Computed values

* CoFe5O8 [C2/m]: r2SCAN+U formation energy -1.63 eV per atom
* SrLaCuFeO5 [Pmmm]: DFT (r2SCAN) formation energy -2.38 eV per atom
* NaYZrS4 [No. 74]: DFT (r2SCAN) formation energy -1.96 eV per atom
* Na4CoO4 [No. 63]: r2SCAN+U formation energy -1.42 eV per atom
* Eu2SiS4 [No. 11]: r2SCAN+rVV10 formation energy -1.80 eV per atom
* Cr5Si3 [I4/mcm], no spin: DFT (r2SCAN) formation energy -0.13 eV per atom; vs experiment: Cr5Si3 (I4/mcm): formation enthalpy = -270 kJ/mol
* KB2H7 [No. 45]: DFT (r2SCAN) formation energy -0.27 eV per atom
* FeSb2 [Pnnm], no spin: r2SCAN+rVV10 formation energy 0.11 eV per atom; vs experiment: FeSb2 (Pnnm): formation enthalpy = -15.1 kJ/mol (298 K)
* KMnWBr6 [Cm]: r2SCAN+U+rVV10 formation energy -1.11 eV per atom
* K2RuBr6 [No. 139]: DFT (r2SCAN) formation energy -1.14 eV per atom
* LiI7O18 [P3]: r2SCAN+rVV10 formation energy -0.40 eV per atom
* Sr2Fe3O6I [No. 42]: DFT (r2SCAN) formation energy -2.11 eV per atom
* KAu4Si [No. 63]: DFT (r2SCAN) formation energy -0.18 eV per atom
* BaFeTeO6 [P312]: r2SCAN+U formation energy -1.82 eV per atom
* NaBaBO3 [No. 12]: PBE0 formation energy -2.62 eV per atom
* Bi2PtO2S2 [No. 71]: hybrid DFT (HSE06) formation energy -0.78 eV per atom